DFT results

r2SCAN+rVV10//rev-vdW-DF2 run on loss of H from Rh(acac)* to give Rh(CH3C(O)CHC(CH2)O)* and H* on Rh(100), acac: acetylacetonate (remark: the same calculation in rev-vdW-DF2 missed its lab check) finished: activation barrier from the adsorbed reactant = 0.26 eV
optB88-vdW//rev-vdW-DF2 run on the reaction Al(N(CH3)2)Cl* → AlCl* + N(CH3)2* on Al-terminated Ni2Al3(10-11) (remark: the same calculation in rev-vdW-DF2 missed its lab check) finished: activation barrier from the adsorbed reactant = 0.79 eV
RPBE//rev-vdW-DF2 run on reaction Ti(cyclo[CCHCHCHCH])* → Ti* + cyclo[CCHCHCHCH]* on Si/Ti-terminated C54-TiSi2(131) (axes a < b < c) (remark: DFT didn't follow the whole path) finished: activation barrier from the adsorbed reactant = 1.83 eV
rev-vdW-DF2 run on splitting of WO(C2H4)Cl3* into co-products WOCl3* and C2H4* on the (110) face of tungsten (remark: this method missed its lab check; only an estimate, as no saddle converged) finished: activation barrier from the adsorbed reactant = 0.89 eV
rev-vdW-DF2 run on reaction Ir(CH2CHCHCH2)(Cp)* → Ir(Cp)* + CH2CHCHCH2* on Ir(111) precovered with 1.9 (Cp) per nm², 1.61 nm² cell (remark: this method missed its lab check on clean surfaces' barriers; the layer has a lower arrangement that the search missed; DFT didn't follow the whole path) finished: activation barrier from the adsorbed reactant = 1.35 eV, energy of the transition state relative to the gas-phase reactant = 0.45 eV
RPBE//rev-vdW-DF2 run on (CH3)2NNH2* dissociation to CH3N(CH2)NH2* + H* on C6H6/Mo(110) with 1.7 C6H6 species/nm², 1.75 nm² cell finished: activation barrier from the adsorbed reactant = 0.53 eV
r2SCAN+rVV10//rev-vdW-DF2 run on reaction iPr-amd* → CH3CH(CH2)NC(CH3)NCH(CH3)CH3* + H* on Ni/Si-terminated NiSi(010) (axes b < a < c), iPr-amd: N,N'-diisopropylacetamidinate (remark: the same calculation in rev-vdW-DF2 missed its lab check) finished: activation barrier from the adsorbed reactant = 1.00 eV
RPBE//rev-vdW-DF2 run on reaction Al(hfac)I* → Al(hfac)* + I* on Al/Cu-terminated η2-CuAl(001) (axes b < c < a), hfac: hexafluoroacetylacetonate finished: activation barrier from the adsorbed reactant = 0.61 eV
rev-vdW-DF2 run on the reaction CH2OH* → CHOH* + H* on Si-terminated HfSi(210) (axes b < c < a) (remark: this method missed its lab check) finished: activation barrier from the adsorbed reactant = 0.80 eV
r2SCAN+rVV10//rev-vdW-DF2 run on reaction Ru(EtCp)(dmpd)* → Ru(CH3C(CH)CHC(CH2)CH3)(EtCp)* + H* on Ru(10-15) precovered with 11.8 H per nm², 1.69 nm² cell, dmpd: 2,4-dimethylpentadienyl (remark: the same calculation in rev-vdW-DF2 missed its lab check on clean surfaces' barriers) finished: activation barrier from the adsorbed reactant = 0.12 eV, energy of the transition state relative to the gas-phase reactant = -3.17 eV, energy of the transition state less that on the clean surface, both relative to the gas = 1.17 eV
RPBE//rev-vdW-DF2 run on reaction MoH* → Mo* + H* on Mo/Si-terminated tetragonal MoSi2(110) (remark: the top lies below the separated reactants or products) finished: activation barrier from the adsorbed reactant = 0.31 eV
rev-vdW-DF2 run on decomposition of chemisorbed or physisorbed CH3CH(CH3)NH to surface-bound CH3CH(CH3)N and H on Co/Si-terminated CoSi2(110) (remark: this method missed its lab check) finished: activation barrier from the adsorbed reactant = 1.10 eV
rev-vdW-DF2 run on the reaction SiHCl3* → SiHCl2* + Cl* on Si-terminated PtSi(011) (axes b < a < c) precovered with 3.8 PF3 per nm², 1.58 nm² cell (remark: this method missed its lab check on clean surfaces' barriers; the layer has a lower arrangement that the search missed; the barrier may be too high, as the path starts above the reactants' lowest state; the layer rearranges into a higher form than its reference, and a lower one may exist; the saddle is mainly another motion than the bond's breaking) finished: activation barrier from the adsorbed reactant = 0.82 eV, energy of the transition state relative to the gas-phase reactant = 0.37 eV
rev-vdW-DF2 run on the reaction CH3NC(CH3)NCH* → CH2NC(CH3)NCH* + H* on Al/Ru-terminated RuAl(110) (remark: this method missed its lab check) finished: activation barrier from the adsorbed reactant = 0.68 eV
rev-vdW-DF2 run on reaction cyclo[CH(Si)CHCHCHCH]* → (Cp)* + Si* on Si/Ti-terminated Ti5Si3(0001) (remark: this method missed its lab check; the program warned about an electronic state) finished: activation barrier from the adsorbed reactant = 0.05 eV
r2SCAN+rVV10//rev-vdW-DF2 run on fragmentation of surface-bound SiH3SiH2 into surface-bound SiH3 and SiH2 on silicon-terminated Mo3Si(110) with 14.8 predeposited silicon atoms per square nanometer, 1.35 nm² cell (remark: the same calculation in rev-vdW-DF2 missed its lab check on clean surfaces' barriers; the layer has a lower arrangement that the search missed) finished: activation barrier from the adsorbed reactant = 0.95 eV, energy of the transition state less that on the clean surface, both relative to the gas = 1.95 eV